Q: What does RPBE//r2SCAN+rVV10 give for the reaction Zn(CH3)2(g) + H* → ZnCH3* + CH4(g) (exchange with a surface group; the molecule's C atom bonds to the surface group's H atom, and the rest of the molecule stays on the surface) at a surface P atom on H:In0.5Ga0.5P(001)-2×2 (a single H on every dimer, surface cell of 1.28 nm²) (remark: not checked against measurements; one random arrangement of the alloy)?
A: The adsorption energy before reaction (negative if bound) is 0.29 eV, the E(separated products) − E(separated reactants) is -0.94 eV, the energy of reaction from isolated reactants to adsorbed products, before any product desorbs is -0.71 eV and the ΔE_des of the gaseous product is -0.23 eV.

Q: What does ωB97M-V//r2SCAN+rVV10 give for the reaction O-H* + SiMe2(NMe2)2 → O-SiMe2(NMe2)* + HNMe2 (first ligand exchange) on hydroxylated monoclinic HfO2(-111) with 2.3 terminal and 2.3 bridging OH/nm² (1.31 nm² simulation cell) (remark: not checked against measurements)?
A: The adsorption energy before reaction (negative if bound) is -1.49 eV and the reaction energy from separated reactants to separated products, best site found is -1.89 eV.

Task: estimate the HSE06-D3(BJ)//r2SCAN+rVV10 with a ωB97M-V cluster correction result for the etch step (*Ge)(*Si)(*SiCl)GeCl + HCl(g) → (*Si)(*SiCl)GeCl2 + *GeH (HCl breaking the Ge-Ge back bond) on Cl-covered Si0.5Ge0.5(100) surface (2×1, 1 Cl on each dimer atom) (at the Ge that starts bonded to Cl at 2.16, Si at 2.40, Si at 2.47 and Ge at 2.44 Å, whose 2.44 Å bond breaks, 1.22 nm² cell) (remark: not checked against measurements; one random arrangement of the alloy).
Answer: reactant adsorption energy (negative if bound) -0.15 eV and product energy minus the sum of the isolated reactant energies 0.60 eV

Q: What does r2SCAN+rVV10 give for the etch step (*Si)2(*SiH)Si(OH) + HBr(g) → (*Si)2(*SiH)SiBr + H2O(g) (HBr replacing OH) on Si(100) 2×1 with each dimer OH-capped on one atom and H-capped on the other, the OH-capped atoms all on the same side of the row (in-plane supercell area: 1.18 nm2) (remark: not checked against measurements)?
A: The adsorption energy before reaction (negative if bound) is -0.51 eV, the energy of reaction between the separated reactants and the separated products is -0.28 eV, the energy of reaction from the isolated reactants to the adsorbed products, without desorption is -0.67 eV and the energy change on desorption of the gaseous product is 0.39 eV.

Task: estimate the HSE06-D3(BJ)//r2SCAN+rVV10 result for the reaction O-GaMe2* + N2O → O-GaMe(OMe)* + N2 (oxidant's insertion; following O-H* + GaMe3 → O-GaMe2* + CH4; the grafted Ga is bonded to one O and one OH of the surface) on hydroxylated β-Ga2O3(010) surface (5.8 terminal OH nm⁻², 5.8 bridging OH nm⁻²) (1.37 nm² simulation cell) (remark: not checked against measurements).
Answer: adsorption energy before reaction (negative if bound) -0.30 eV, E(separated products) − E(separated reactants) -2.91 eV, reaction energy from separated reactants to separated products, best site found -3.40 eV, energy of reaction from isolated reactants to adsorbed products, before any product desorbs -3.06 eV and ΔE_des of the gaseous product 0.15 eV

Q: What does rev-vdW-DF2//r2SCAN+rVV10 give for the etch step (*O)3Si(OH) + HBr(g) → (*O)3SiBr + H2O(g) (HBr replacing OH) on OH-terminated α-cristobalite SiO2(101) (4.9 single silanols/nm²) (in-plane supercell area: 1.63 nm2) (remark: not checked against measurements)?
A: The adsorption energy before reaction (negative if bound) is -0.36 eV, the energy of reaction between the separated reactants and the separated products is 0.37 eV, the overall reaction energy at the most favorable site found, separated reactants to separated products is 0.24 eV, the energy of reaction from the isolated reactants to the adsorbed products, without desorption is -0.19 eV and the energy change on desorption of the gaseous product is 0.55 eV.

Q: What does HSE06-D3(BJ)//r2SCAN+rVV10 give for the etch step F2(g) → F (near the surface, with no covalent bond to it) + F (on 1 B) (F2 breaking its F-F bond) on monolayer h-BN (1.35 nm² cell) (remark: not checked against measurements)?
A: The reactant adsorption energy (negative if bound) is 0.09 eV.

Task: estimate the HSE06-D3(BJ)//r2SCAN+rVV10 result for the reaction N-Ti(NMe2)3* + NH3 → N-Ti(NH2)(NMe2)2* + HNMe2 (co-reactant's ligand exchange; following N-H* + Ti(NMe2)4 → N-Ti(NMe2)3* + HNMe2; the grafted Ti is bonded to one NH of the surface) on β-Si3N4(0001) terminated with 6.0 NH2 and 6.0 NH groups per nm² (1.50 nm² simulation cell) (remark: not checked against measurements).
Answer: adsorption energy before reaction (negative if bound) -0.34 eV, E(separated products) − E(separated reactants) -0.04 eV and energy of reaction from isolated reactants to adsorbed products, before any product desorbs 0.24 eV

Task: estimate the rev-vdW-DF2//r2SCAN+rVV10 result for the reaction O-ZnEt* + H2O → O-Zn(OH)* + C2H6 (co-reactant's ligand exchange; following O-H* + ZnEt2 → O-ZnEt* + C2H6; the grafted Zn is bonded to one O and one OH of the surface) on hydroxylated wurtzite ZnO(0001), with 5.6 bridging OH per nm² (1.08 nm² cell) (remark: not checked against measurements; the polar slab has an unscreened field).
Answer: adsorption energy before reaction (negative if bound) -1.12 eV, E(separated products) − E(separated reactants) -0.90 eV, energy of reaction from isolated reactants to adsorbed products, before any product desorbs -1.16 eV and ΔE_des of the gaseous product 0.26 eV

Task: estimate the r2SCAN+rVV10 result for the reaction SiH4(g) → SiH3* + H* (dissociative adsorption) at two neighbouring atoms of a step's edge (bare Si and bare Si) on otherwise H-covered 4H-SiC(000-1) with bilayer steps (2.62 nm² cell) (remark: not checked against measurements; a structure isn't fully relaxed; its electronic state is in doubt).
Answer: adsorption energy before reaction (negative if bound) -0.25 eV and reaction energy with the separated reactants as the zero of energy, to the product -2.93 eV

Task: estimate the rev-vdW-DF2//r2SCAN+rVV10 result for the ligand transfer O* + COF2 → O-COF* + F*, which hands F to a top In atom (originally bonded to 5 O) on In2O3 (bixbyite), (111) surface, no adsorbates (in-plane supercell area: 1.78 nm2) (remark: not checked against measurements).
Answer: adsorption energy before reaction (negative if bound) -1.04 eV and reaction energy with the separated reactants as the zero of energy -1.00 eV

Q: What does RPBE//r2SCAN+rVV10 give for the reaction BH3(g) → BH2* + H* (dissociative adsorption) at the two atoms of one dimer (bare Si and bare Si) on clean 2×1 surface of pseudomorphic Si0.25Ge0.75(001) with the Si in-plane lattice parameter (in-plane strain −3.0%) (2.36 nm² simulation cell) (remark: not checked against measurements; one random arrangement of the alloy)?
A: The adsorption energy before reaction (negative if bound) is -1.53 eV and the reaction energy with the separated reactants as the zero of energy, to the product is -1.49 eV.

Task: estimate the r2SCAN+rVV10 result for the etch step SF4(g) → F (on 1 Ti) + SF3 (on 1 O) (SF4 breaking its S-F bond) on bare anatase TiO2(101) (1.16 nm² cell) (remark: not checked against measurements).
Answer: reactant adsorption energy (negative if bound) -1.14 eV and product energy minus the sum of the isolated reactant energies -1.10 eV

Q: What does HSE06-D3(BJ)//r2SCAN+rVV10 give for the etch step *In + *OH + HF(g) → *In-F + H2O(g) (HF turning OH into H2O, with its F going to In) on OH-terminated a-InGaZnO4, 6.9 OH/nm² (in-plane supercell area: 1.16 nm2) (remark: not checked against measurements; one patch of a glass that a learned potential made; the surface is metastable, as it has a lower form)?
A: The adsorption energy before reaction (negative if bound) is -0.94 eV, the energy of reaction between the separated reactants and the separated products is -0.45 eV, the energy of reaction from the isolated reactants to the adsorbed products, without desorption is -1.06 eV and the energy change on desorption of the gaseous product is 0.61 eV.

Task: estimate the r2SCAN+rVV10 result for the reaction SiH2Cl2(g) → SiHCl2* + H* (dissociative adsorption) at the two atoms of one dimer (bare Si and bare Si) on bare Si(001)-2×1 surface with one Sn atom buried just below the reaction site (2.36 nm² simulation cell) (remark: not checked against measurements).
Answer: adsorption energy before reaction (negative if bound) -0.39 eV and reaction energy with the separated reactants as the zero of energy, to the product -2.35 eV

Task: estimate the RPBE//r2SCAN+rVV10 result for the ligand transfer F* + HI → I* + HF, which hands I to a top Al atom (originally bonded to 3 O and 3 F) on fluorinated α-Al2O3(0001), with 15.3 F per nm² (1.37 nm² cell) (remark: not checked against measurements).
Answer: adsorption energy before reaction (negative if bound) 0.08 eV, energy of reaction between the separated reactants and the separated products 2.09 eV, energy of reaction from the isolated reactants to the adsorbed products, without desorption 2.15 eV and energy change on desorption of the gaseous product -0.06 eV

Q: What does RPBE//r2SCAN+rVV10 give for the etch step CF4(g) → CF3 (on 1 Ni and 1 O) + F (on 1 Ni) (CF4 breaking its C-F bond) on (100)-oriented NiO with a clean surface (in-plane supercell area: 1.38 nm2) (remark: not checked against measurements; no Hubbard U)?
A: The adsorption energy before reaction (negative if bound) is 0.27 eV and the reaction energy with the separated reactants as the zero of energy is 0.54 eV.

Task: estimate the HSE06-D3(BJ)//r2SCAN+rVV10 result for the reaction GeH4(g) → GeH3* + H* (dissociative adsorption) at the two atoms of one dimer (bare Ge and bare Ge) on clean strained Ge(001)-(2×1), ε_∥ = −1.5% (2.48 nm² simulation cell) (remark: not checked against measurements).
Answer: adsorption energy before reaction (negative if bound) -0.50 eV and reaction energy with the separated reactants as the zero of energy, to the product -1.73 eV

Task: estimate the rev-vdW-DF2//r2SCAN+rVV10 result for the ligand transfer F* + Ga(NMe2)3 → NMe2* + GaF(NMe2)2, which hands NMe2 to a top Hf atom (originally bonded to 6 F) on HfF4 (100) surface (in-plane supercell area: 1.52 nm2) (remark: not checked against measurements).
Answer: adsorption energy before reaction (negative if bound) -2.12 eV, energy of reaction between the separated reactants and the separated products 0.01 eV, energy of reaction from the isolated reactants to the adsorbed products, without desorption -1.61 eV and energy change on desorption of the gaseous product 1.62 eV